CoIr₂ (No. 62) | r²SCAN | average partial charge on cobalt by Bader partitioning 0.51 e | average partial charge on iridium by Bader partitioning -0.26 e
BiO₆VZn₂ (No. 2) | r²SCAN | bulk modulus B_0 83 GPa
AuIn₄ (No. 68) | r²SCAN | optical absorption per unit volume of a small spherical particle in water between 400 and 700 nm 7.0 μm²/μm³ | optical absorption per unit volume of a small spherical particle in water between 700 and 1350 nm 2.0 μm²/μm³
C₁₁H₁₃NO (No. 4) | r²SCAN+rVV10 | average partial charge on carbon by Bader partitioning 0.11 e | average partial charge on hydrogen by Bader partitioning 0.11 e | average partial charge on oxygen by Bader partitioning -1.27 e | average partial charge on nitrogen by Bader partitioning -1.35 e